SCAN run on V6SiAs (space group Pm-3, no. 200) finished: density of states within about 0.2 eV of the Fermi level = 0.979 states/eV per atom
r²SCAN+rVV10 run on MoReTe4 (space group P-6m2, no. 187) (remark: doubtful: the cell isn't fully relaxed) finished: density of states within about 0.2 eV of the Fermi level = 0.353 states/eV per atom, spin polarisation near the Fermi level = 59.04 %, largest spin moment on one atom = 0.844 μB
GGA-PBE run on B2 RuAl, P = 3 GPa finished: density of states within about 0.2 eV of the Fermi level = 0.803 states/eV per atom, mean Fermi velocity = 5.506 10⁵ m/s
LDA run on C15 HfW2 finished: density of states within about 0.2 eV of the Fermi level = 0.436 states/eV per atom
GGA-PBEsol run on monoclinic CoGe (space group C2/m, no. 12), -2.4% biaxial strain parallel to (001), zero out-of-plane strain finished: density of states within about 0.2 eV of the Fermi level = 0.517 states/eV per atom, mean in-plane stress, positive in tension = -11.05 GPa
LDA+SOC run on Hf2ZrSe3Te3 (space group P3m1, no. 156), -0.5% equibiaxial strain in (0001) finished: density of states within about 0.2 eV of the Fermi level = 0.276 states/eV per atom
GGA-PBE run on Ag2Au2OSe (space group Amm2, no. 38) finished: density of states within about 0.2 eV of the Fermi level = 0.085 states/eV per atom
rev-vdW-DF2 run on ZrTiS3Se (space group P3m1, no. 156), -1% strain applied along the [11-20] axis finished: density of states within about 0.2 eV of the Fermi level = 0.200 states/eV per atom, energy relative to the unstrained cell = 0.892 meV/atom, uniaxial stress, positive in tension = -1.180 GPa